1. Sc5Zr4Zn in P4/mmm: r²SCAN (remark: metallic, and in good metals electrons carry most of the heat) ratio of bulk modulus to shear modulus 1.86, compressional wave velocity 5.08 km s⁻¹, transverse wave speed cT 2.84 km s⁻¹, Debye sound velocity vD 3.17 km s⁻¹, Debye characteristic temperature 333 K, minimum lattice thermal conductivity 0.75 W/(m·K)
2. ZrNi9Sb2 in P4/mmm: r²SCAN (remark: metallic, and in good metals electrons carry most of the heat) ratio of bulk modulus to shear modulus 2.35, compressional wave velocity 5.57 km s⁻¹, transverse wave speed cT 2.90 km s⁻¹, Debye sound velocity vD 3.25 km s⁻¹, Debye characteristic temperature 415 K, minimum lattice thermal conductivity 1.2 W/(m·K)
3. K2Ac2Ti3O10 in I4/mmm: r²SCAN ratio of bulk modulus to shear modulus 1.96, compressional wave velocity 5.67 km s⁻¹, transverse wave speed cT 3.13 km s⁻¹, Debye sound velocity vD 3.48 km s⁻¹, Debye characteristic temperature 435 K, minimum lattice thermal conductivity 1.2 W/(m·K)
4. MgCu4Au5 in P4/mmm: r²SCAN (remark: metallic, and in good metals electrons carry most of the heat) ratio of bulk modulus to shear modulus 5.60, compressional wave velocity 3.49 km s⁻¹, transverse wave speed cT 1.33 km s⁻¹, Debye sound velocity vD 1.50 km s⁻¹, Debye characteristic temperature 181 K, minimum lattice thermal conductivity 0.56 W/(m·K)